Calculated properties

| Crystal | Space group | Case | Theory | Result |
|---|---|---|---|---|
| RbK2NaMg6Sn2O12 | C2/m | (001) surface, against: ZnO | band alignment (HSE06, as a correction to r²SCAN+rVV10) | conduction-band discontinuity ΔEC with respect to ZnO (HSE06 hybrid functional) 7.79 eV; HSE06 hole injection barrier from ZnO -5.30 eV; lower of the HSE06 electron and hole injection barriers from ZnO -5.30 eV |
| AlNaTe2 | I-42d | atoms: as cut, against: water | G0W0@r²SCAN | theoretical Eg (G0W0) 3.77 eV |
| pyrochlore Y2Hf2O7 | Fd-3m | - | DFT-r2SCAN | ρ 7.51 g cm⁻³; decomposition energy ΔEd (compound minus competing phases) 34 meV/atom; E_coh 7.55 eV per atom |
| As3ScZr2 | P4/nmm | - | DFT-r2SCAN | formation energy from the elements -1.39 eV per atom |